DFT results

β-Ga2O3 (C2/m) with Ce on 2.5% of the Ga sites (9.5×10²⁰ cm⁻³), periodic array of neutral dopants, site beside 6 O, at the undoped r2SCAN lattice, no spin-orbit coupling by LAK on r2SCAN geometries (remark: not checked against measurements; dopant states pin the Fermi level, so the carrier count is an estimate) → mean energy of the lowest majority-spin Ce f level in the conduction band (above the valence band edge) 3.81 eV, bottom of the lowest majority-spin Ce f level in the conduction band (above the valence band edge) 3.80 eV, top of the lowest majority-spin Ce f level in the conduction band (above the valence band edge) 3.81 eV, filling of the lowest majority-spin Ce f level in the conduction band 87 %, share on Ce of the lowest majority-spin Ce f level in the conduction band 98 %